At the PET-OMat-S (machine-learned potential) level, CdIn2SnAs2P2 (Fmm2) shows an incompressibility of 51 GPa.
According to GGA-PBEsol, Zn3CdS2Te2 (No. 156) has an incompressibility of 57 GPa.
According to GGA-PBEsol, Pt6Ba2SiAs (No. 166) has an incompressibility of 127 GPa.
According to HSE, GaCo2Hf (No. 194) has an incompressibility of 180 GPa.
According to HISS, MgFe6P4 (P-6m2) has an incompressibility of 252 GPa.
At the GGA-PBEsol level, Ga4CoRh3 (No. 123) shows an incompressibility of 206 GPa.
At the r²SCAN level, Eu2MgZnAl6 (C222) shows an incompressibility of 58 GPa.
At the GGA-PBEsol level, NbPtAu (Cmcm) shows an incompressibility of 235 GPa.
At the PET-OMat-S (machine-learned potential) level, YRhZnCd3 (R3m) shows an incompressibility of 85 GPa.
According to r²SCAN, In2AsSb (No. 26) has an incompressibility of 50 GPa.
At the GGA-PBEsol level, GaCd2LiSeS3 (No. 8) shows an incompressibility of 51 GPa.
According to GGA-PBEsol, Sn4PtPd (No. 123) has an incompressibility of 100 GPa.
At the r²SCAN level, Pd2HfZr (No. 65) shows an incompressibility of 146 GPa.
According to GGA-PBEsol, Al2BaSe2Te2 (No. 66) has an incompressibility of 26 GPa.
At the optB88-vdW level, AgLi2I3 (No. 36) shows an incompressibility of 18 GPa.
At the HSE level, KCsO8Br2 (No. 166) shows an incompressibility of 12 GPa.